DFT results

According to r²SCAN, F diffusion along the Σ11 (113)[1-10] symmetric tilt grain boundary in fcc Ir (remark: this method missed its lab check) has a migration barrier of the pair of substitutional F and a vacancy on Ir sites (along [1-10]) of 2.18 eV, a migration barrier of the pair of substitutional F and a vacancy on Ir sites (along [33-2]) of 2.93 eV, a migration barrier of the interstitial F (along [1-10]) of 0.68 eV and a migration barrier of the interstitial F (along [33-2]) of 1.50 eV.